formula, space group, case, functional, remark, result
NbNiTe5, Cmcm, "r2SCAN-relaxed structure, a < b < c", PBEsol + Boltzmann transport with a constant mean free path, "not checked against measurements; without dispersion, so weakly bound layers or chains may lie too far apart", "transverse orbital magnetoresistance Δρ/ρ (averaged over three axes, with field times mean free path at 100 T nm) 2.7 %; transverse orbital magnetoresistance Δρ/ρ (averaged over three axes, with field times mean free path at 1000 T nm) 69 %; longitudinal orbital magnetoresistance Δρ/ρ (averaged over three axes, with field times mean free path at 100 T nm) 0.75 %; longitudinal orbital magnetoresistance Δρ/ρ (averaged over three axes, with field times mean free path at 1000 T nm) 11 %"
SrRh2P2, I4/mmm, after r2SCAN structural relaxation, HSE06 + Boltzmann transport with a constant mean free path, not checked against measurements, "transverse orbital magnetoresistance Δρ/ρ (averaged over three axes, with field times mean free path at 100 T nm) 0.74 %; transverse orbital magnetoresistance Δρ/ρ (averaged over three axes, with field times mean free path at 1000 T nm) 28 %; longitudinal orbital magnetoresistance Δρ/ρ (averaged over three axes, with field times mean free path at 100 T nm) 0.26 %; longitudinal orbital magnetoresistance Δρ/ρ (averaged over three axes, with field times mean free path at 1000 T nm) 9.3 %"
beta-Ga2O3, C2/m, "S substitutional on O, net charge +2, at the O lattice position having 3 Ga atoms 1.84 to 1.94 Å away", r2SCAN, such values missed their lab check, "initial-state O 1s binding-energy shift from the perfect crystal (one atom 1.7 Å from the defect's centre) 2.76 eV; initial-state O 1s binding-energy shift from the perfect crystal (one atom 2.8 Å from the defect's centre, the lower in value of 2 sorts there) 0.57 eV; initial-state O 1s binding-energy shift from the perfect crystal (one atom 2.8 Å from the defect's centre, the higher in value of 2 sorts there) 0.72 eV; initial-state O 1s binding-energy shift from the perfect crystal (one atom 2.9 Å from the defect's centre) 0.83 eV; initial-state O 1s binding-energy shift from the perfect crystal (one atom 3.0 Å from the defect's centre, the 3rd highest in value of 3 sorts there) 0.55 eV; initial-state O 1s binding-energy shift from the perfect crystal (one atom 3.0 Å from the defect's centre, the 2nd highest in value of 3 sorts there) 0.67 eV"
"3C-SiC:P (F-43m, [P] = 1.8×10²¹ cm⁻³, 3.7% of C sites)", -, "periodic charge-neutral doping, pristine r2SCAN lattice constants", r2SCAN, not checked against measurements, mean linear lattice strain if the cell were freed 0.708 %; linear lattice strain per dopant density 3.95 Å³; theoretical change in the band gap from the dopants' lattice strain alone 0.014 eV
Re⁺ + F dissociation channel of isolated ReF⁺, -, -, ωB97M-V//ωB97X-D3(BJ), "not checked against measurements; unsure, as CCSD(T) disagrees; includes a large, rough spin-orbit shift", dissociation energy at 0 K 4.01 eV
a-SiO2 slab with 4.1 surface OH per nm², -, "reaction O-H* + Ru(EtCp)2 → O-Ru(EtCp)* + EtCpH (Ru(EtCp)2 = bis(ethylcyclopentadienyl)ruthenium) at a full inhibitor layer of hexamethyldisilazane (bound by SiMe3(NHSiMe3) + H* → SiC3H9* + SiC3H11N; 2.8 per nm²), less one molecule per cell,, surface cell area 1.45 nm²", HSE06-D3(BJ)//r2SCAN+rVV10, not checked against measurements; one patch of a glass that a learned potential made; the slab has a lower form, transition-state energy (relative to the separated reactants) 1.75 eV; activation barrier (from the adsorbed state) 2.58 eV; reaction energy (from the separated reactants to the adsorbed products) 1.01 eV; reaction energy (from the separated reactants to the separated products) 2.05 eV
Cl-atom loss on electron ionization of gaseous Mo(O)HCl (products: Mo(O)H⁺ + Cl + 2 e⁻), -, -, r2SCAN-D4//ωB97X-D3(BJ), not checked against measurements, thermochemical threshold energy at 0 K 12.73 eV
Si dangling bond back-bonded to two Si and one O near the interface of the HfO2/SiO2/Si(001) stack, -, "0.6 Å into the Si from interface 1, the upper (001) face of Si against SiO2, total charge 0, reaction: Si-H + H2O → Si-OH + H2", r2SCAN+rVV10, one path at one site in one model; not checked against measurements, energy of the initial state relative to the neutral passivated site alone and H2O in the gas -1.84 eV; energy of the transition state relative to the neutral passivated site alone and H2O in the gas 1.39 eV
isolated neutral Na–K atom pair, -, lowest of the calculated electronic states, scalar-relativistic r2SCAN, -, highest occupied orbital energy (0.9 Å apart) -3.52 eV; highest occupied orbital energy (1 Å apart) -3.54 eV; highest occupied orbital energy (1.1 Å apart) -3.52 eV; highest occupied orbital energy (1.2 Å apart) -3.46 eV; highest occupied orbital energy (1.3 Å apart) -3.40 eV; highest occupied orbital energy (1.4 Å apart) -3.35 eV
low-density non-crystalline InGaZnO4 (mass density 5.24 g/cm³), -, "O atom (bonded to 1 In, 1 Ga and 1 Zn; to 2 In, 1 Ga and 1 Zn without the defect; 3.72 Å from the defect) at an O vacancy holding one H (charge +1; as H on metal; the missing O was bonded to 2 In and 1 Ga; nearest metals Ga at 1.8 Å, In at 2.3 Å, In at 2.4 Å, Ga at 3.3 Å and In at 3.4 Å)", r2SCAN, such values missed their lab check; a learned potential made the glass, quadrupole coupling C_Q of ¹⁷O -4.30 MHz; field-gradient asymmetry η 0.35
Cl at the Σ5 (310)[001] symmetric tilt grain boundary in fcc Ir, -, "substituting for Ir, 4.28 solute atoms per nm²", r2SCAN + Landauer transport, this method missed its lab check on pure metals' clean boundaries; the solute changed the boundary's structure; the functionals differ widely on the added resistance; may not be converged, specific resistance added to the clean boundary's 0.148 fΩ m²; specific resistance 0.937 fΩ m²; mean electron reflection probability 65.7 %; Landauer conductance per area 0.7013 ×10¹⁵ S/m²
"Pca2₁ ZrO2 with 12.5% Dy on cation sites, compensated by vacancies on 3.12% of O sites", -, "at zero stress, single quasirandom Zr28Dy4O62 supercell without domain walls, tensor axes: 1 long axis, 3 along P (P = 0 in fluorite)", LDA, not checked against measurements; a more distorted form of the stress-free polar phase is lower, elastic constant C44 67 GPa; elastic constant C55 68 GPa; elastic constant C66 100 GPa